PBE+U predicts that Ni2MoO6 (P4_2/mnm) has a net magnetization of 0.22 Bohr magnetons per atom. r2SCAN predicts that a sheet of CrPCl (+3% uniaxial strain in its plane, at right angles to a shortest lattice vector) has a net magnetization of 0.67 Bohr magnetons per atom. PBEsol gives MnO (R-3m) (+2% uniaxial strain along [11-20]) a net magnetization of 0.00 Bohr magnetons per atom. PBE+U gives Mn3Ta4O12F2 (R-3m) a net magnetization of 0.71 Bohr magnetons per atom.